GGA-PBE predicts that SnGe2SeTe2 (P3m1, No. 156) (remark: doubtful: the gap is so narrow that the bands may be inverted) has a hole effective mass (harmonic mean over directions) of 0.084 m_0.
GGA-PBE gives Y4Ti3SnO14 (R-3m, No. 166) (remark: doubtful) a hole effective mass (harmonic mean over directions) of 1.562 m_0.
GGA-PBEsol gives Hf2PbSi3N8 (C2, No. 5) (remark: doubtful) a hole effective mass (harmonic mean over directions) of 1.950 m_0.
revPBE gives K4Br3Cl (Im-3m) a hole effective mass (harmonic mean over directions) of 1.067 m_0.
r²SCAN gives a sheet of Sn3MgO4 a hole effective mass (harmonic mean over directions) of 8.927 m_0.
rev-vdW-DF2 predicts that Mg3I5Cl (P31m, No. 157) (remark: doubtful) has a hole effective mass (harmonic mean over directions) of 0.671 m_0.
r²SCAN gives Ti2N2O (Cmc2_1, No. 36) (remark: doubtful) a hole effective mass (harmonic mean over directions) of 1.887 m_0.
PBE+D3(BJ) gives Na3Li3CdBr8 (C2/m) (remark: doubtful) a hole effective mass (harmonic mean over directions) of 1.481 m_0.
GGA-PBE predicts that Cs2LiSbIBr5 (Cm, No. 8) has a hole effective mass (harmonic mean over directions) of 1.696 m_0.
PBE+D3(BJ) predicts that a 2D slab of MgSn5O6 (Pmm2, No. 25) (2-layer-thick film) has a hole effective mass (harmonic mean over directions) of 1.080 m_0.
r²SCAN+rVV10 gives Yb4Se3S (Pm-3m) a hole effective mass (harmonic mean over directions) of 0.365 m_0.
revTPSS gives RbAuCl3 (C2/m, No. 12) a hole effective mass (harmonic mean over directions) of 0.569 m_0.
r²SCAN+D3(BJ) predicts that a 2D slab of P-AuBr (3-layer-thick film) (remark: doubtful) has a hole effective mass (harmonic mean over directions) of 0.495 m_0.
GGA-PBE gives GaScO3 (R32, No. 155) (remark: doubtful) a hole effective mass (harmonic mean over directions) of 1.433 m_0.
MS2 predicts that InGa5P3Sb3 (Pm) has a hole effective mass (harmonic mean over directions) of 0.125 m_0.
GGA-PBEsol predicts that HfZr2Ni3Sn3 (Imm2, No. 44) has a hole effective mass (harmonic mean over directions) of 0.612 m_0.
rev-vdW-DF2 gives CsRbSnBrCl5 (Imm2, No. 44) (remark: doubtful) a hole effective mass (harmonic mean over directions) of 1.593 m_0.
PBE+D3(BJ) gives ordered Cd0.75Zn0.25Te0.25Se0.75 (R3m, No. 160) a hole effective mass (harmonic mean over directions) of 0.154 m_0.
r²SCAN gives ordered Sc0.6In0.4N (R-3m, No. 166) a hole effective mass (harmonic mean over directions) of 0.423 m_0.
rev-vdW-DF2 predicts that a 2D slab of Zn2PI (R3m, No. 160) (4-layer-thick film) has a hole effective mass (harmonic mean over directions) of 0.172 m_0.
LDA gives ordered In0.25Ga0.75N (Cm, No. 8) a hole effective mass (harmonic mean over directions) of 0.345 m_0.
GGA-PBEsol predicts that ScBiAlGaO6 (R3, No. 146) has a hole effective mass (harmonic mean over directions) of 1.610 m_0, an arithmetic mean of the Voigt and Reuss shear moduli of 77.96 GPa, an aggregate Young's modulus Y (VRH) of 201.3 GPa, an elastic stiffness coefficient c11 of 314.7 GPa, an elastic stiffness coefficient c12 of 152.0 GPa and an elastic stiffness coefficient c13 of 85.31 GPa.
GGA-PBE predicts that tetragonal TlInSe2 (I4/mcm, No. 140) has a hole effective mass (harmonic mean over directions) of 0.552 m_0.
AM05 predicts that ordered In0.75Ga0.25AlO3 (R3, No. 146) has a hole effective mass (harmonic mean over directions) of 2.587 m_0.
LDA predicts that YSc2In2N5 (Imm2, No. 44) (remark: doubtful) has a hole effective mass (harmonic mean over directions) of 0.470 m_0.
PBE+U predicts that ordered Ba0.5Sr0.5Zr0.5Ti0.5O3 (F-43m, No. 216) (remark: doubtful) has a hole effective mass (harmonic mean over directions) of 1.218 m_0.
LDA+SOC gives In2Te5 (I4/m, No. 87) a hole effective mass (harmonic mean over directions) of 0.298 m_0.
GGA-PBEsol gives Ga2AlPAs2 (Imm2, No. 44) a hole effective mass (harmonic mean over directions) of 0.173 m_0, an arithmetic mean of the Voigt and Reuss shear moduli of 44.47 GPa and an aggregate Young's modulus Y (VRH) of 111.5 GPa.
LDA predicts that a 2D slab of 3R-MoSe2 (3-layer-thick film) has a hole effective mass (harmonic mean over directions) of 0.945 m_0.
RPBE predicts that BaSrTiSnO6 (Pmm2) (remark: doubtful) has a hole effective mass (harmonic mean over directions) of 1.082 m_0.
GGA-PBE gives YInSc2N4 (Pmm2) a hole effective mass (harmonic mean over directions) of 0.469 m_0 and an enthalpy of mixing ΔH_mix from the Pmmn end members YScN2 and InScN2 of 3.563 meV atom⁻¹.
GGA-PBEsol predicts that Ga3BP4 (P-43m, No. 215) has a hole effective mass (harmonic mean over directions) of 0.325 m_0, an arithmetic mean of the Voigt and Reuss shear moduli of 64.74 GPa, an aggregate Young's modulus Y (VRH) of 159.6 GPa, a highest Γ-point phonon frequency of the simulation cell of 588.5 cm^-1, an enthalpy of mixing ΔH_mix from the F-43m end members GaP and BP of 131.6 meV atom⁻¹ and an isotropic Poisson ratio (VRH) of 0.233.